DFT results

crystal	case	method	remark	intrinsic coercive field from the path's steepest slope (forward) [MV/cm]	intrinsic coercive field from the path's steepest slope (backward) [MV/cm]
wurtzite Ga0.75Sc0.25N with Y on 2.08% of the cation sites	stress-free, one quasi-random Ga35Sc12YN48 cell, uniform polarization reversal through the layered hexagonal structure	r²SCAN+rVV10	this method missed its lab check; real films switch at far lower fields	24.8	24.5
charge-compensated Al/Ce co-doped polar orthorhombic Hf0.5Zr0.5O2 (Pca2_1) with Al on 12.5% and Ce on 6.25% of cation sites and vacancies on 3.12% of O sites	cell relaxed to zero stress, single Hf13Zr13Al4Ce2O62 SQS, all units switched together through Pbcm, oxygen penetrating the cation planes	DFT-LDA	the same calculation in r2SCAN+rVV10 missed its lab check; real films switch at far lower fields	17.2	16.9
wurtzite GaN doped with 16.7% Lu on the cation sites	(0001) film, -1% biaxial strain, Ga40Lu8N48 SQS cell, homogeneous polarization switching via the h-BN-like structure	DFT-LDA	the same calculation in r2SCAN+rVV10 missed its lab check; real films switch at far lower fields	39.9	40.5
polar orthorhombic (Pca21) HfO2 with Ba on 3.12% of the cation sites and compensating vacancies on 1.56% of the O sites	(111) film at +2% biaxial strain, one quasi-random Hf31BaO63 cell, uniform polarization reversal with oxygen crossing the cation planes, through Pbcm	r2SCAN meta-GGA	the same calculation in r2SCAN+rVV10 missed its lab check; real films switch at far lower fields	20.0	17.6
wurtzite AlN with Sr on 4.17% of the cation sites and Sn on 4.17% of the cation sites	stress-free, one quasi-random Al44Sr2Sn2N48 cell, uniform polarization reversal through the layered hexagonal structure	r²SCAN+rVV10	this method missed its lab check; real films switch at far lower fields	32.1	32.7
polar o-ZrO2 with 6.25% of the cations replaced by Sc and 1.56% of the O sites left vacant as compensation	Zr30Sc2O63 SQS (one configuration), (111) film strained biaxially by -2%, collective polarization reversal, o-t-o path	r2SCAN meta-GGA	the same calculation in r2SCAN+rVV10 missed its lab check; probably an upper bound; real films switch at far lower fields	7.1	6.4
wurtzite GaN doped with 25% Sc on the cation sites	(0001) film, -2% biaxial strain, Ga36Sc12N48 SQS cell, homogeneous polarization switching via the h-BN-like structure	r²SCAN+rVV10	this method missed its lab check; real films switch at far lower fields	38.4	39.3
wurtzite GaN with Ca on 12.5% of the cation sites and Zr on 12.5% of the cation sites	stress-free, one quasi-random Ga36Ca6Zr6N48 cell, uniform polarization reversal through the layered hexagonal structure	DFT (PBEsol)	the same calculation in r2SCAN+rVV10 missed its lab check; real films switch at far lower fields	22.3	22.6
polar o-Hf0.5Zr0.5O2 with 6.25% of the cations replaced by Sc and 1.56% of the O sites left vacant as compensation	Hf15Zr15Sc2O63 SQS (one configuration), (111) film strained biaxially by +3%, collective polarization reversal, o-t-o path	DFT-LDA	the same calculation in r2SCAN+rVV10 missed its lab check; real films switch at far lower fields	5.4	5.4
polar Pca2₁ phase of HfO2 with 6.25 cat.% Ce	(111) thin film, in-plane biaxial strain +2%, one Hf30Ce2O64 quasirandom supercell, homogeneous ferroelectric switching along the Pbcm path in which O²⁻ penetrates the cation planes	r2SCAN meta-GGA	the same calculation in r2SCAN+rVV10 missed its lab check; real films switch at far lower fields	18.0	18.3
wurtzite Al0.75Sc0.25N doped with 33.3% Ga on the cation sites	stress-free, one Al20Ga16Sc12N48 SQS, homogeneous ferroelectric reversal along the path through the layered-hexagonal nonpolar reference	r2SCAN meta-GGA	the same calculation in r2SCAN+rVV10 missed its lab check; real films switch at far lower fields	24.4	24.0
wurtzite Al0.83Sc0.17N doped with 12.5% Y on the cation sites	stress-free, one Al34Sc8Y6N48 SQS, homogeneous ferroelectric reversal along the path through the layered-hexagonal nonpolar reference	r²SCAN+rVV10	this method missed its lab check; real films switch at far lower fields	17.9	19.6
Pca21-phase HfO2 with tin on 3.12% of its cation sites and charge-uncompensated vacancies on 1.56% of its O sites	cell relaxed to zero stress, single Hf31SnO63 SQS, all units switched together through Pbcm, oxygen penetrating the cation planes	DFT (PBEsol)	the same calculation in r2SCAN+rVV10 missed its lab check; real films switch at far lower fields	16.9	16.4
polar orthorhombic (Pca21) Hf0.5Zr0.5O2 with Ca on 9.38% of the cation sites and compensating vacancies on 4.69% of the O sites	stress-free, one quasi-random Zr15Hf14Ca3O61 cell, uniform polarization reversal with the polar and spacer layers swapping roles	DFT (PBEsol)	the same calculation in r2SCAN+rVV10 missed its lab check; a more distorted form of the stress-free polar phase is lower; includes an atom's hop to another site; real films switch at far lower fields	4.1	4.1
polar o-ZrO2 with 3.12% of the cations replaced by Ba and 1.56% of the O sites left vacant as compensation	(001) thin film, in-plane biaxial strain +3%, one Zr31BaO63 quasirandom supercell, homogeneous ferroelectric switching along the Pbcm path in which O²⁻ penetrates the cation planes	DFT (PBEsol)	the same calculation in r2SCAN+rVV10 missed its lab check; real films switch at far lower fields	14.1	14.1
polar o-ZrO2 with 6.25% of the cations replaced by Co and 3.12% of the O sites left vacant as compensation	stress-free, one Zr30Co2O62 SQS, homogeneous ferroelectric reversal along the tetragonal-mediated path	DFT (PBEsol)	the same calculation in r2SCAN+rVV10 missed its lab check; probably an upper bound; real films switch at far lower fields	7.3	3.6
polar orthorhombic (Pca21) Hf0.5Zr0.5O2 with La on 6.25% of the cation sites, Y on 6.25% of the cation sites and compensating vacancies on 3.12% of the O sites	stress-free, one quasi-random Hf14Zr14La2Y2O62 cell, uniform polarization reversal with oxygen crossing the cation planes, through Pbcm	DFT (PBEsol)	the same calculation in r2SCAN+rVV10 missed its lab check; real films switch at far lower fields	17.8	29.3
polar o-ZrO2 with 3.12% of the cations replaced by Ca and 1.56% of the O sites left vacant as compensation	(111) film, +2% biaxial strain, Zr31CaO63 SQS cell, homogeneous polarization switching with polar and spacer layers interchanged	r2SCAN meta-GGA	the same calculation in r2SCAN+rVV10 missed its lab check; real films switch at far lower fields	5.2	4.7
charge-compensated Al/Ti co-doped polar orthorhombic ZrO2 (Pca2_1) with Al on 12.5% and Ti on 6.25% of cation sites and vacancies on 3.12% of O sites	zero stress, single Zr26Al4Ti2O62 SQS cell, homogeneous polarization switching with polar and spacer layers interchanged	r2SCAN meta-GGA	the same calculation in r2SCAN+rVV10 missed its lab check; real films switch at far lower fields	8.3	7.0
wurtzite-type GaN with zinc substituted on 12.5% and silicon on 12.5% of the cation sites	stress-free, one Ga36Zn6Si6N48 SQS, homogeneous ferroelectric reversal along the path through the layered-hexagonal nonpolar reference	r²SCAN+rVV10	this method missed its lab check; real films switch at far lower fields	42.9	42.8
orthorhombic Pca2_1 HfO2:Si with Si on 6.25% of cation sites and the dopants put into adjacent cation planes in turn, the planes normal to the polar phase's c axis	mechanically free, Hf30Si2O64 cell, homogeneous polarization reversal along the pathway through the tetragonal polymorph	r²SCAN+rVV10	this method missed its lab check; the tetragonal structure is distorted; real films switch at far lower fields	11.8	11.2
wurtzite AlN doped with 33.3% Sc on the cation sites	(0001) film, +1% biaxial strain, Al32Sc16N48 SQS cell, homogeneous polarization switching via the h-BN-like structure	r2SCAN meta-GGA	the same calculation in r2SCAN+rVV10 missed its lab check; real films switch at far lower fields	18.9	18.8
polar Pca2₁ phase of ZrO2 with 6.25 cat.% Si	(001) thin film, in-plane biaxial strain -1%, one Zr30Si2O64 quasirandom supercell, homogeneous ferroelectric switching along the Pbcm path in which O²⁻ penetrates the cation planes	DFT (PBEsol)	the same calculation in r2SCAN+rVV10 missed its lab check; real films switch at far lower fields	17.7	16.8
polar o-HfO2 with 6.25% of the cations replaced by Fe and 1.56% of the O sites left vacant as compensation	stress-free, one Hf30Fe2O63 SQS, homogeneous ferroelectric reversal along the tetragonal-mediated path	r2SCAN meta-GGA	the same calculation in r2SCAN+rVV10 missed its lab check; the tetragonal structure is distorted; real films switch at far lower fields	16.0	14.8